crystal  symmetry  case  method  remark  result
Re  P63/mmc  Sc on Re's site  r2SCAN meta-GGA  not checked against measurements  heat of solution of Sc from bulk scandium 1.16 eV
β-Si3N4  -  Si_N–Ge_Si complex, S = 1/2 center of charge +2 and roughly Cs symmetry, on the N site coordinated by 3 Si at 1.74 Å on average  DD-PBE0 on HSE06 geometries  -  total spin-up minus spin-down population of the Ge atoms 0.29 electrons; total spin-up minus spin-down population of the N atoms 0.34 electrons; total spin-up minus spin-down population of the Si atoms 0.37 electrons
Ir  Fm-3m  (111) cleavage through a layer of substitutional Pt on Ir sites, Pt coverage 3.91 atoms nm⁻² or 1 per 4 primitive 1×1 cells, no net cell charge, cleavage through a 2.22 Å interlayer gap  RPBE on rescaled r2SCAN geometries  the same calculation in r2SCAN missed its lab check  segregation energy per Pt atom from the bulk to the relaxed fracture surface (negative for an embrittler) -0.56 eV; relative change in relaxed W_sep vs. the pure crystal -8.3 %
α-Ga2O3  -  Cl_O, 1×10²⁰ cm⁻³ of defects in the +1 charge state, neglecting phonon-carrier scattering  PBEsol (partly with r2SCAN force constants) + T-matrix and Boltzmann transport  the same calculation in r2SCAN missed its lab check on dopants that give free carriers; the defect's scattering is probably a little low  κ_lat perpendicular to c at 300 K 13.7 W/(m K); lattice contribution to the thermal conductivity in the c direction at 300 K 14.2 W/(m K)
In-doped wurtzite Zn0.67Mg0.33O with In on 4.17% of cation sites and charge-compensating vacancies on 2.08% of cation sites  -  cell and ions relaxed to zero stress, single Zn29Mg16In2O48 SQS cell  r2SCAN+rVV10  -  effective coordination number of oxygen 3.9; mean O bond length 1.973 Å
the aqueous cleavage of the Si-N bond of Si(OH)2F-NHSiH3 (a cluster model of silicon nitride) by two HF  -  3 further explicit waters, etchant at 1 mol/L, its parts already together, associative path  DLPNO-CCSD(T)/CBS//B3LYP-D4 plus ωB97M-V/SMD solvation  this method missed its lab check; ωB97M-V's Si-N barriers are far below those from measured etch rates  ΔG‡ at 25 °C (maximum rise in G from the reactants or any prior minimum) 45.6 kJ/mol; log10 of the Eyring rate constant per bond (s⁻¹) at 25 °C and 1 M preassociated etchant 4.8
aminated m-HfO2(001) with 3.8 bridging NH2/nm² and 3.8 bridging OH/nm²  -  O atom (bonded to O, and to Hf of the surface; accepting an H bond from N) of intact adsorbed O3, adsorbed at a surface density of 0.95 × 10¹⁴ per cm²  r2SCAN+rVV10  the surface is metastable, as it has a lower form; at best metastable, as a reacted form is lower; a bond of the surface opens  oxygen–oxygen bond length 1.41 Å; adsorbate–substrate bond distance d(O–Hf) 2.12 Å; accepted H-bond length (H···acceptor, N donor) 2.24 Å; height above the topmost non-hydrogen atom of the adsorbate-free surface 0.6 Å
α-cristobalite SiO2(101) with 4.9 single silanols per nm²  -  band of the bend of CH bonded to two C and Ru (mixed with the wag of CH2 bonded to two C; the 2nd highest in wavenumber of 8 such; one mode per cell) at the reacting site after the step Ru(chd)(CO)3 → Ru(chd)(CO)2* + CO (chd = 1,3-cyclohexadiene), 1.6 nm² cell  rev-vdW-DF2  not checked against measurements; the product may have lower forms  IR intensity per cell with the field normal to the surface 1.1 km/mol
wurtzite BeO  P63mc  interstitial Au  HSE06 hybrid DFT  a lower state may be missing; spin-orbit coupling matters here, and is left out; the carriers may be the host's own; less sure for a partly filled d or f shell; a charge may not be stable; the host's gap may be too narrow; this method missed its lab check  (+3/+4) level relative to the valence band maximum 0.03 eV; (+3/+4) level's depth below the conduction band minimum 9.54 eV; (0/+1) level relative to the valence band maximum 5.88 eV; (0/+1) level's depth below the conduction band minimum 3.68 eV; (-1/0) level relative to the valence band maximum 5.89 eV; (-1/0) level's depth below the conduction band minimum 3.68 eV
bixbyite Sc2O3  -  Al_Sc, Sc site with O coordination number 6 and average bond distance 2.12 Å, supercell moment 0 μB for charge 0, 1 μB for charge -1  HSE06 hybrid DFT  such values missed their lab check  E(q = 0, Req of q = -1) − E(q = 0, Req of q = 0) 1.28 eV; S (q = 0, from the q = -1 geometry) 25; effective phonon frequency ħΩ for charge state 0 in the 0/-1 configuration coordinate diagram 45 meV; effective phonon frequency ħΩ for charge state -1 in the 0/-1 configuration coordinate diagram 41 meV; full width at half maximum of the emission band at 0 K for hole capture at charge -1 0.63 eV
diamond cubic Si  Fd-3m  N_Si–Au_Si complex, charge-state-specific ground-state geometry  HSE06 hybrid DFT  -  relaxation volume ΔV_rel of the +1 charge state, Fermi energy at the valence band edge -18.5 Å^3; relaxation volume for q = +1, EF at the CBM -21.3 Å^3; minimum dE_f/dε over defect orientations for biaxial tensile strain in the (001) plane, q = +1, EF at the VBM 93 meV/%; largest (most positive) strain derivative of the formation energy among defect orientations, (001) biaxial tension, charge state +1, Fermi level at the valence band maximum 178 meV/%; rate of change of the formation energy with uniaxial-stress tensile strain along [110], q = +1, Fermi energy at the valence band edge, lowest value over orientations -4 meV/%; max ∂E_form/∂ε for [110] uniaxial stress, tension positive, maximum taken over orientations, charge state q = +1, εF = VBM 171 meV/%
the gas-phase ligand exchange InF3 + SiH2Cl2 → InHF2 + SiHCl2F  -  -  transition-state theory with Eckart tunneling on r2SCAN-D4//ωB97X-D3(BJ)  not checked against measurements; overstated, as the saddle lies below the reactants  log10 rate constant (cm3 molecule-1 s-1, 100 °C, high-P limit) -12.5; log10 rate constant (cm3 molecule-1 s-1, 200 °C, high-P limit) -12.9; log10 rate constant (cm3 molecule-1 s-1, 300 °C, high-P limit) -13.2; log10 rate constant (cm3 molecule-1 s-1, 400 °C, high-P limit) -13.4
bare InP(110)  -  Ru atom (bonded to 4 O) of intact adsorbed RuO4, coverage 0.68 per nm²  r2SCAN on r2SCAN+rVV10 geometries  partly dissociated, with a bond stretched by over 18%; at best metastable, as a reacted form is lower  Bader charge on Ru in the ground state 1.44 e
GeH4* on rutile TiO2(110) chlorinated with 2.6 on-top and 2.6 bridging Cl per nm²  -  molecular adsorbate, areal density 0.87 nm⁻²  r2SCAN+rVV10  not checked against measurements; depends on the slab's thickness; at best metastable, as a reacted form is lower in r2SCAN+rVV10  ΔE_ads (negative means binding) -0.57 eV
freestanding (100)-oriented tetragonal ZrO2 (P42/nmc) thin film with a thickness of 8 cation layers  -  atomic oxygen chemisorbed as peroxide, 3 per side in each 37 Å² surface cell, axes of the 3.6 × 3.6 × 5.2 Å cell  r2SCAN+rVV10  not checked against measurements; it may have no barrier to the lower form; only metastable; the k-mesh can miss a band edge  bulk-based electron affinity of the surface with the higher vacuum level 4.36 eV; electron affinity measured from the bulk EC to the lower of the two surface vacuum levels 3.96 eV
a-In-Zn-O (cation ratio In:Zn = 1:2)  -  O atom (bonded to 2 In and 2 Zn; 3.50 Å from the defect) at an O vacancy (charge 0; the missing O was bonded to 3 In and 2 Zn; nearest metals Zn at 1.6 Å, In at 1.9 Å, In at 2.4 Å, Zn at 2.4 Å and In at 2.7 Å)  r2SCAN meta-GGA  not checked against measurements; a learned potential made the glass; includes a lasting rearrangement of the glass; with the core hole its sign may differ  initial-state ΔBE(O 1s) vs. the O mean in the defect-free film -0.05 eV; initial-state O 1s core-level binding energy shift relative to the same atom in the defect-free structure -0.01 eV